First-principles data

Mn4Co8Al2SnSi (space group C2/m)
functional: HSE06
remark: doubtful
energy of formation: -0.3 eV per atom

ScHfTaO6 (space group #102)
functional: LDA
remark: doubtful: it includes the strain energy of another functional's geometry
energy of formation: -3.7 eV per atom

FeTa2S6 (space group #12)
functional: r2SCAN
remark: doubtful: it includes the strain energy of another functional's geometry
energy of formation: -1.0 eV per atom

Zn2Cd2SSeTe2 (space group #81)
functional: HSE06
energy of formation: -0.7 eV per atom